First-principles data

rev-vdW-DF2//r2SCAN+rVV10 run on Ru(0001) clean surface, reaction SiH2Cl* → SiH2* + Cl* (further dissociation; following SiH2Cl2 → SiH2Cl* + Cl*; the grafted Si is bonded to three Ru of the surface), 1.01 nm² cell (remark: not checked against measurements; a ligand had already left the adsorbed group, unlike in the equation; the starting fragment isn't quite the equation's) finished: reaction energy = -0.37 eV, reaction energy (to the product, at the best site found) = -0.54 eV
rev-vdW-DF2 run on the reaction AlH3I* → AlH2I* + H* on Al/Sc-terminated Al3Sc(111) (remark: this method puts whole depositions too far uphill; a pose with a barely broken bond is lower) finished: reaction energy (each species adsorbed separately) = -0.76 eV
rev-vdW-DF2//r2SCAN+rVV10 run on bare W(110), reaction MoCl5 → MoCl4* + Cl* at a full inhibitor layer of 3-hexyne (bound by hexyne → C6H9* + ½ H2; 3.4 per nm²), 1.48 nm² cell (remark: not checked against measurements; the inhibitors move aside, over an unknown barrier) finished: reaction energy (from the separated reactants to the adsorbed products) = -0.01 eV
optB88-vdW//rev-vdW-DF2 run on surface reaction SiHF_ads → SiH_ads + F_ads on single-crystal Mo(321) (remark: not checked against measurements) finished: reaction energy (each species adsorbed separately) = -0.52 eV
optB88-vdW//rev-vdW-DF2 run on the reaction Pt(CH2)(CH3)2(Cp)* → Pt(CH3)2(Cp)* + CH2* on Si-terminated PtSi(011) (axes b < a < c) (remark: this method puts whole depositions too far uphill) finished: reaction energy (each species adsorbed separately) = 0.18 eV
r2SCAN+rVV10//rev-vdW-DF2 run on hydrogen transfer from adsorbed CH₃OH to the Si-terminated (101̄1) surface of hexagonal MoSi₂ to form adsorbed CH₃O (remark: not checked against measurements) finished: reaction energy (each species adsorbed separately) = -1.35 eV
HSE06-D3(BJ)//r2SCAN+rVV10 run on a-HfO₂ slab with 6.7 surface OH per nm², reaction O-H* + Hf(MeCp)2Me(OMe) → O-Hf(MeCp)2(OMe)* + CH4 (Hf(MeCp)2Me(OMe) = methoxo(methyl)bis(methylcyclopentadienyl)hafnium) at a full inhibitor layer of butylphosphonic acid (bound by BuPO3H2 + OH* → PC4H10O3* + H2O; 3.3 per nm²), 1.19 nm² cell (remark: not checked against measurements; a spectator ligand has slipped on or left its metal; one patch of a glass that a learned potential made; the separated products may be too high) finished: reaction energy (from the separated reactants to the separated products) = -0.15 eV
r2SCAN+rVV10//rev-vdW-DF2 run on surface reaction Mo(C₆H₆)(NH₃)(ads) → Mo(NH₃)(ads) + C₆H₆(ads) on Mo/N-terminated β-Mo₂N(001) (remark: this method puts whole depositions too far uphill; close to its periodic image, so may depend on the cell's size) finished: reaction energy (each species adsorbed separately) = -0.33 eV
r2SCAN+rVV10 run on bare Cu(111), reaction HfCp(NMe2)3 → Hf(C5H5)(NMe2)2* + NMe2* (HfCp(NMe2)3 = (cyclopentadienyl)tris(dimethylamido)hafnium) at a full inhibitor layer of ethanol (bound by EtOH → C2H5O* + ½ H2; 4.7 per nm²), less one molecule per cell,, 1.48 nm² cell (remark: not checked against measurements; a product has no bond to the surface, and might desorb; includes a rearrangement of the surface; the inhibitors move aside, over an unknown barrier) finished: reaction energy (from the separated reactants to the adsorbed products) = -0.94 eV
HSE06-D3(BJ)//r2SCAN+rVV10 run on a-Si₃N₄ with 4.3 NH₂/nm² and 4.3 NH/nm², etch step (*N)3Si(NH2) + HF(g) → (*N)3SiF + NH3(g) (HF replacing NH2), at the Si that starts bonded to N at 1.73, N at 1.73, N at 1.79 and N at 1.79 Å, whose 1.73 Å bond breaks, 1.16 nm² cell (remark: not checked against measurements; its edge-sharing tetrahedra may be unusually reactive; one patch of a glass that a learned potential made; one site of one small amorphous model; the surface is metastable, as it has a lower form) finished: reaction energy (from the separated reactants to the separated products) = -0.96 eV, reaction energy (from the separated reactants to the adsorbed products, before desorption) = -1.49 eV, desorption energy of the gaseous product = 0.53 eV
r2SCAN+rVV10 run on TiN(111) ending in a complete oxygen layer at the would-be nitrogen sites, with every third O atom bonded to H, reaction pyridine → C5H4N* + H* (by C-H scission), 0.93 nm² cell (remark: not checked against measurements) finished: reaction energy (from the separated reactants to the adsorbed products) = 1.04 eV
rev-vdW-DF2 run on the reaction PH2* → PH* + H* on Si-terminated NiSi2(111) (remark: not checked against measurements) finished: reaction energy (each species adsorbed separately) = -0.15 eV
r2SCAN on r2SCAN+rVV10 geometries run on hydrogenated amorphous silicon carbonitride (a-SiCN:H, 39 at.% H, Si₃₆N₂₂C₂₈H₅₄ cell), reaction Si-CH3 + HF → Si-F + CH4 of one molecule with one Si-CH3 bond, at one 1.87 Å bond picked as typical, with the attacked Si bonded to 2 N and 2 C, and the leaving C to 3 H and 1 Si at angles of 107°, 111° and 115° to the bond (remark: the same calculation in r2SCAN+rVV10 missed its lab check on reaction energies; the glass is a bond-switching model) finished: reaction energy (from the free gas and the empty glass, with the by-product removed to the gas, negative if favourable) = -1.88 eV
r2SCAN+rVV10//rev-vdW-DF2 run on surface reaction Al(C₂H₅)₂Cl_ads → Al(C₂H₅)Cl_ads + C₂H₅_ads at the Al/Rh-terminated (110) surface of RhAl (remark: this method puts whole depositions too far uphill) finished: reaction energy (each species adsorbed separately) = -0.04 eV
HSE06-D3(BJ)//r2SCAN+rVV10 run on amorphous SiO2 with 4.1 OH per nm², reaction [C2H3O2]* + MoCl5 → Cl* + [C2H3O2]MoCl4 at a full inhibitor layer of acetic acid (bound by AcOH + OH* → C2H3O2* + H2O; 3.4 per nm²), less one molecule per cell,, 1.45 nm² cell (remark: not checked against measurements; one patch of a glass that a learned potential made; the slab has a lower form) finished: reaction energy (from the separated reactants to the adsorbed products) = -0.79 eV, reaction energy (from the separated reactants to the separated products) = 0.06 eV
optB88-vdW//rev-vdW-DF2 run on the reaction Si2H6* → 2 SiH3* on Si-terminated CoSi2(111) (remark: not checked against measurements; an adsorbed state has a lower form, perhaps behind a barrier) finished: reaction energy (each species adsorbed separately) = -1.32 eV
ωB97M-V//r2SCAN+rVV10 run on otherwise H-terminated 4H-SiC(0001̄), reaction SiH3* → SiH2* + H* (decomposition of an adsorbed fragment; the group's H moves to a surface C atom that is two bonds from its site) at two neighbouring top atoms (C-SiH3 and bare C), 0.98 nm² cell (remark: not checked against measurements) finished: reaction energy = -0.49 eV
rev-vdW-DF2 run on CH₃CO(a) → CH₃(a) + CO(a) on the rhodium (111) surface (remark: not checked against measurements) finished: reaction energy (each species adsorbed separately) = -0.45 eV
RPBE//rev-vdW-DF2 run on formation of Ta(CH₃O)₂N* and CH₃OH* from Ta(CH₃O)₃N* and H* on the nitrogen-terminated (10-11) facet of ε-TaN (remark: this method puts whole depositions too far uphill) finished: reaction energy (each species adsorbed separately) = 0.84 eV
r2SCAN+rVV10//rev-vdW-DF2 run on BN* → B* + N* on Al/Ni-terminated NiAl(110) (remark: not checked against measurements) finished: reaction energy (each species adsorbed separately) = 0.63 eV
r2SCAN+rVV10//rev-vdW-DF2 run on surface reaction C₂H₆_ads → C₂H₅_ads + H_ads on single-crystal Ir(111) (remark: not checked against measurements) finished: reaction energy (each species adsorbed separately) = -0.28 eV
RPBE//r2SCAN+rVV10 run on hydroxylated anatase TiO2(001), with 4.7 terminal OH per nm², etch step *Ti + *OH + HBr(g) → *Ti-Br + H2O(g) (HBr turning OH into H2O), 1.28 nm² cell (remark: not checked against measurements; other bonds change too) finished: reaction energy (from the separated reactants to the separated products, at the best site found) = 0.02 eV
r2SCAN+rVV10//rev-vdW-DF2 run on CHOH* → HCO* + H* on the Ni/Si-terminated NiSi(010) surface (lattice parameters b < a < c) (remark: not checked against measurements) finished: reaction energy (each species adsorbed separately) = -0.89 eV
RPBE//rev-vdW-DF2 run on MoH* + H* → Mo* + H₂* on the silicon-terminated (110) surface of Mo₃Si (remark: this method puts whole depositions too far uphill) finished: reaction energy (each species adsorbed separately) = 0.06 eV